Simulation summary

HSE06 hybrid DFT run on C₅H₅ClCuN₃O₂ (P2₁/c) finished: theoretical band gap = 1.87 eV
r2SCAN meta-GGA run on Ru₃Al₂B₂ (Cmmm) finished: formation energy = -0.51 eV per atom